Calculations on B-doped ZnO (P63mc, 6.25% of Zn sites substituted, 2.6×10²¹ cm⁻³) (non-SOC calculation, ordered array of neutral impurities, host at its undoped r2SCAN lattice constants) with r2SCAN (remark: not checked against measurements) yield a band-unfolding weight on the Fermi surface of 67 %, a B-derived fraction of the band at the Fermi level E_F of 2.8 % and a band weight on replaced host atom (undoped, at FS) of 2.6 %.

With r2SCAN, we obtain for Si3Ge (P-4m2) with In on 4.17% of the Si sites (1.5×10²¹ cm⁻³) (ordered alloy, periodic array of neutral dopants, site beside 2 Si and 2 Ge, at the undoped r2SCAN lattice, site symmetry mm2, no spin-orbit coupling) (remark: not checked against measurements; another form is close in energy, and other methods may prefer it) a band-unfolding weight on the Fermi surface of 64 %, an In-derived fraction of the band at the Fermi level E_F of 12 % and a band weight on replaced host atom (undoped, at FS) of 2.8 %.